DFT results

Formula	Symmetry	Method	Calculated excess of the least direct gap over the band gap by DD-RSH-CAM [eV]
monoclinic Cs2NbO3F	Cm, No. 8	DD-RSH-CAM with spin-orbit coupling	1.04
CsSbS2	C2/c	DD-RSH-CAM with spin-orbit coupling	0.00
orthorhombic CaInI3	Cmcm, No. 63	DD-RSH-CAM with spin-orbit coupling	0.16
tetragonal BaSeS2	P-42_1m, No. 113	DD-RSH-CAM with spin-orbit coupling	0.00